Calculated properties

According to r²SCAN+U, the barium manganese oxide Ba3Mn7O10 (space group Cmcm) has a maximum on-site magnetic moment of 4.09 μ_B, a μ_0M of 0.00 T and a lowest energy among non-FM spin configurations, referenced to FM of -81 meV per magnetic atom.

According to r2SCAN meta-GGA, the sodium calcium nickel hydride NaCa3Ni4H12 (space group Im-3m) (remark: the magnetic order is undecided) has a maximum on-site magnetic moment of 0.13 μ_B, a μ_0M of 0.00 T, an abs(P(E_F)) of 0.00 % and a lowest energy among non-FM spin configurations, referenced to FM of 0.0 meV per magnetic atom.

At the r²SCAN+rVV10 level, intermetallic TiTa2 (space group P-3m1) shows a maximum on-site magnetic moment of 0.42 μ_B, a μ_0M of 0.00 T, an abs(P(E_F)) of 0.00 % and a lowest energy among non-FM spin configurations, referenced to FM of -7 meV per magnetic atom.

At the r2SCAN meta-GGA level, Ti2H3Se (space group P-3m1) (remark: the magnetic order is undecided) shows a maximum on-site magnetic moment of 0.10 μ_B, a μ_0M of 0.02 T, an abs(P(E_F)) of 20 % and a lowest energy among non-FM spin configurations, referenced to FM of 2 meV per magnetic atom.